We ran HSE on the point defect Ge_Si (site 2 of 2) in PdSi3P4 [I-42m] (1 in every 12 substituted) (remark: doubtful: it includes the strain energy of another functional's geometry) and found that its ΔE_sub is 0.36 eV.
When the point defect I_S (4-fold site) in V3S4 (trivanadium tetrasulfide) [P63/m] (1 in every 16 substituted) is calculated with r²SCAN, the ΔE_sub is 1.60 eV.
We ran HSE on the point defect Zn_Si (site 1 of 3) in open-framework silicon (Si24) (1 in every 60 substituted) (remark: doubtful) and found that its ΔE_sub is 2.35 eV.
When the point defect Au_Ta in M-type lutetium tantalate [C2/c] (1 in every 4 substituted) is calculated with r²SCAN, the ΔE_sub is 12.67 eV.
When the point defect O_N (next to 3 Hf and 3 Sc) in TaHf3Sc4N8 [R-3m] (1 in every 16 substituted) is calculated with GGA-PBEsol, the ΔE_sub is -1.54 eV.
When the point defect Te_As in In6N2P3As [Cm] (1 in every 4 substituted) is calculated with PET-OMat-S+D3(BJ) (machine-learned potential), the ΔE_sub is -0.38 eV.
We ran HSE on Ca substituting for Ta in TaAs [I41md] (1 in 18) (remark: doubtful: it includes the strain energy of another functional's geometry) and found that its ΔE_sub is 1.72 eV.
When Al substituting for Zn (site 2 of 4) in HgZn2SSe2 [Pm] (1 in 8) is calculated with PET-MAD-S 1.6 (machine-learned potential), the ΔE_sub is -0.22 eV.
When the point defect La_Ca (site 2 of 3) in Mg2Ca6Sr [P4/mmm] (1 in every 24 substituted) is calculated with GGA-PBEsol, the ΔE_sub is 0.40 eV.
We ran PET-OMat-S (machine-learned potential) on the point defect Mg_Bi in tetradymite-type Bi2Te2Se [R-3m] (1 in every 14 substituted) (remark: doubtful: it includes the strain energy of another functional's geometry) and found that its ΔE_sub is -0.98 eV.
When the point defect Al_Ni (site 2 of 2) in Ni3CoSc4 [P4/mmm] (1 in every 12 substituted) is calculated with r²SCAN (remark: doubtful), the ΔE_sub is 0.25 eV.
We ran MACE-MPA-0 (machine-learned potential) on Li substituting for Ag in La5AgSn2 [I4/mmm] (1 in 4) and found that its ΔE_sub is 0.13 eV.
When the point defect Te_Se (next to 1 Pd and 3 Rh) in PdRh5Se8 [F222] (1 in every 16 substituted) is calculated with GGA-PBEsol, the ΔE_sub is 0.16 eV.
We ran PET-OMAD-S+D3(BJ) (machine-learned potential) on the point defect As_Se (next to 1 Bi and 2 Sb) in Bi3Sb3Se2Te7 [Cm] (1 in every 6 substituted) and found that its ΔE_sub is 0.69 eV.
When the point defect Pb_Mg (13-fold site) in GaMg2 [P-62m] (1 in every 18 substituted) is calculated with r²SCAN, the ΔE_sub is 0.67 eV.
We ran HSE on the point defect In_Pb in Pb3Ca5 [P63/mcm] (1 in every 12 substituted) (remark: doubtful) and found that its ΔE_sub is 0.31 eV.
We ran r2SCAN+D3(BJ)-ATM+SOC on Si substituting for In (site 1 of 2) in Cu2ZnIn2S5 [P1] (1 in 8) and found that its ΔE_sub is 1.51 eV.
We ran HSE on the point defect Cu_Pd in PdMg2O4 [Cmmm] (1 in every 4 substituted) and found that its ΔE_sub is 1.42 eV.
When Sn substituting for Ge in Cs2GeClBr5 [I4mm] (1 in 4) is calculated with r²SCAN, the ΔE_sub is -1.33 eV.
When the point defect W_Sc in L21 AlCu2Sc (1 in every 8 substituted) is calculated with r²SCAN, the ΔE_sub is 2.33 eV.
We ran GGA-PBEsol on V substituting for Si in Hf5Si3 [P63/mcm] (1 in 12) and found that its ΔE_sub is 3.10 eV.
When the point defect Sn_Ge (next to 2 Ge and 2 Si) in ordered Si0.5Ge0.5 [P-4m2] (1 in every 32 substituted) is calculated with r²SCAN, the ΔE_sub is 0.47 eV.
We ran rev-vdW-DF2 on Al substituting for Ge (next to 1 Si and 3 Sn) in Sn7Ge2Si5 [R3m] (1 in 6) (remark: doubtful: it includes the strain energy of another functional's geometry) and found that its ΔE_sub is 0.18 eV.
When the point defect As_Se in Al2MgSe4 [P-42m] (1 in every 16 substituted) is calculated with AM05 (remark: doubtful: it includes the strain energy of another functional's geometry), the ΔE_sub is 2.05 eV.
When Hg substituting for Zn in Au7Zn [Fm-3m] (1 in 4) is calculated with HSE, the ΔE_sub is 0.51 eV.
When the point defect Zr_Ti in In3PdIrTi3 [P-6] (1 in every 9 substituted) is calculated with LDA (remark: doubtful: it includes the strain energy of another functional's geometry), the ΔE_sub is -0.17 eV.
When the point defect Na_Mg in Pd3MgO6 [Cmmm] (1 in every 4 substituted) is calculated with vdW-DF-C09 (remark: doubtful: it includes the strain energy of another functional's geometry), the ΔE_sub is 3.36 eV.
When Mo substituting for Ta in Ti3Ta2C4 [C2/m] (1 in 6) is calculated with r2SCAN-L (remark: doubtful: it includes the strain energy of another functional's geometry), the ΔE_sub is 0.77 eV.
When the point defect Be_Te in γ-tellurium dioxide [P212121] (1 in every 8 substituted) is calculated with r2SCAN+rVV10 (remark: doubtful: it includes the strain energy of another functional's geometry), the ΔE_sub is -1.61 eV.
We ran r²SCAN on the point defect Cu_Cd in ordered Mg0.25Cd0.25Zn0.5O [I-4] (1 in every 5 substituted) and found that its ΔE_sub is 1.62 eV.
When the point defect Si_Ga (next to 8 Ga and 4 Hf) in Ga5HfMg2 [C2/m] (1 in every 20 substituted) is calculated with HSE (remark: doubtful: it includes the strain energy of another functional's geometry), the ΔE_sub is 0.30 eV.
We ran r²SCAN on Fe substituting for Ti (site 2 of 2) in HfTi2SiO8 [Cmm2] (1 in 4) (remark: doubtful) and found that its ΔE_sub is 6.10 eV.